Computed values

According to one-shot HSE06 on r2SCAN+rVV10 orbitals and geometries, a vacuum-separated Hf0.5Zr0.5O2 (-111) slab containing 6 cation layers and constructed from the monoclinic structure (space group P21/c) (Hf and Zr in alternate planes, bare, doped with 1 Ce for Hf per 44 Å² cell, dopants in the middle layers) (remark: not checked against measurements) has a solution energy per Ce, taking up fluorite CeO2 and giving off monoclinic HfO2 of 0.798 eV per Ce.